First-principles data

Formula; Symmetry; System; Theory; Ionization energy [eV]
tetragonal Na4InBr5; No. 87; (110) face, thickness t = 13.5 Å; r2SCAN+rVV10; 4.32